Q: What does HSE06 give for Mg on C's site in 3C-SiC (F-43m) (charge +4, Mg relaxed off the site, like an interstitial beside a vacancy) (remark: from a small supercell, whose images affect the defect strongly)?
A: The Mg–C distance for the 3 nearest C atoms among the neighbors of Mg and of its initial site is 2.13 Å, the Mg–C bond-stretching force constant k (3 closest C among the neighbours of Mg and of its original site) is 5.2 eV/Å², the Mg–Si distance for the 3 nearest Si atoms among the neighbors of Mg and of its initial site is 2.37 Å, the Mg–Si bond-stretching force constant k (3 closest Si among the neighbours of Mg and of its original site) is 9.0 eV/Å², the d(Mg–Si) for the 4th closest Si atom among the neighbours of Mg and of its initial site is 3.25 Å and the Mg–Si stretching force constant for the 4th nearest Si among the neighbors of Mg and of its initial site is 0.2 eV/Å².